DFT results

| Compound | Space group | System | Theory | DOS within ~0.4 eV of EF [states/eV per atom] |
|---|---|---|---|---|
| lacunar spinel GaNb4S8 | - | neutral niobium monovacancy, 26-atom simulation cell | GFN1-xTB (tight binding) | 0.809 |
| LaScPd6 | P4/mmm | neutral Sc vacancy, 32-atom cell | rVV10 | 0.707 |